With DFT-PBEsol, we obtain for BaTiO₃ (perovskite, 8 f.u. cell, 6 La in place of Ba, 6 Al in place of Ti) (one quasi-random cell, stress-free, space group Ama2) (remark: not checked against measurements) a min. optical phonon freq. at Γ (40 atoms/cell, no NAC) of 45 cm⁻¹ and a frequency of the highest zone-center optical mode (40 atoms per cell, no LO/TO splitting) of 793 cm⁻¹.